Simulation summary

Calculations on CH3C(C)CHC(C)CH* → CH3C(C)CHC(C)C* + H* on Ru(0001) with harmonic transition-state theory on r2SCAN+rVV10//rev-vdW-DF2 (remark: the same calculation in rev-vdW-DF2 missed its lab check on barriers) yield a log10 of the forward rate coefficient in s⁻¹ at 200 °C of 8.2, a log10 of the forward rate coefficient in s⁻¹ at 300 °C of 9.1, a log10 of the forward rate coefficient in s⁻¹ at 400 °C of 9.7 and a log10(k_rev/s⁻¹) at 300 °C, per site at unit coverages of 7.9.
With harmonic transition-state theory on rev-vdW-DF2, we obtain for the elementary step BH3* → BH2* + H* on (CH3)3CN-covered Mo(110) with 1.7 preadsorbed (CH3)3CN per nm² (1.75 nm² cell) (remark: this method missed its lab check on clean surfaces' barriers) a log10 of the forward rate coefficient in s⁻¹ at 200 °C of 10.8, a log10 of the forward rate coefficient in s⁻¹ at 300 °C of 11.3, a log10 of the forward rate coefficient in s⁻¹ at 400 °C of 11.7 and a log10(k_rev/s⁻¹) at 300 °C, per site at unit coverages of 7.6.